Simulation summary

| Compound | Symmetry | Method | Direct absorption onset at α = 1 μm⁻¹ [eV] | Computed absorption onset relative to the band gap [eV] | Direct absorption onset at α = 10 μm⁻¹ [eV] | Coefficient of direct absorption for 589 nm light [per μm] | Ideal solar cell efficiency η (thickness L = 0.5 μm, direct absorption) [%] |
|---|---|---|---|---|---|---|---|
| Na₃I₂Cl | No. 71 | r2SCAN+rVV10 shifted to the HSE06 gap | 4.85 | 0.23 | 5.96 | 0.00 | 0.0 |
| NaAtO₂F₂ | No. 63 | r2SCAN shifted to the HSE06 gap+SOC | 4.98 | 0.40 | 4.98 | 0.00 | 0.0 |
| BaY₆Si₃B₆O₂₄F₂ | No. 156 | r2SCAN shifted to the HSE06 gap | 7.23 | 0.17 | 7.98 | 0.00 | 0.0 |
| K4U5O15(TeO3)2 | P-1 | r2SCAN shifted to the HSE06 gap | 3.86 | 0.07 | 4.65 | 0.00 | 0.2 |
| Al₂Te₄O₁₁ | No. 14 | r2SCAN shifted to the HSE06 gap | 4.09 | 0.08 | 4.20 | 0.00 | 0.0 |
| Cs2GeS3 | C2/m | r2SCAN+rVV10 shifted to the HSE06 gap | 3.84 | 0.29 | 4.33 | 0.00 | 0.3 |
| Mn₂PdO₆ | No. 162 | r2SCAN+U+rVV10 shifted to the HSE06 gap | 3.41 | 0.24 | 3.62 | 0.00 | 1.5 |
| RbTl(BF4)2 | R-3m | r2SCAN shifted to the HSE06 gap | 7.63 | 0.55 | 7.73 | 0.00 | 0.0 |